1. HfSe8Te2Ti4 in P-3m1, no. 164, neutral H interstitial (H(i)), supercell size: 45 atoms: rVV10 density of states within about 0.4 eV of the Fermi level 0.486 states/eV per atom
2. Ag2InZr in P4mm, no. 99, neutral Ag-on-In antisite defect (AgIn), supercell size: 32 atoms: r2SCAN+SOC density of states within about 0.4 eV of the Fermi level 0.605 states/eV per atom
3. Mo3N4Zr3 in R32, no. 155, substitutional Ta impurity at the Zr site (TaZr), sublattice concentration 1/12: HSE03 density of states within about 0.4 eV of the Fermi level 0.417 states/eV per atom
4. Cu3Au-type Ir3Nb: LDA+SOC density of states within about 0.4 eV of the Fermi level 0.462 states/eV per atom
5. Cu3Zr5 in P4/mmm, no. 123, neutral Zr vacancy defect (VZr) (site 1 of 3), supercell size: 32 atoms: DFT (LDA) density of states within about 0.4 eV of the Fermi level 0.877 states/eV per atom
6. Ta4GaGeC2 in P-6m2: r2SCAN+rVV10 density of states within about 0.4 eV of the Fermi level 0.364 states/eV per atom
7. ordered In0.6Al0.4As in C2/m, no. 12, neutral As vacancy defect (VAs) (site 2 of 3), supercell size: 30 atoms: DFT (r2SCAN) density of states within about 0.4 eV of the Fermi level 0.300 states/eV per atom
8. KLaO6Ta2 in Fm-3m, no. 225, substitutional Ca impurity at the K site (CaK), sublattice concentration 1/4: DFT (r2SCAN) density of states within about 0.4 eV of the Fermi level 0.300 states/eV per atom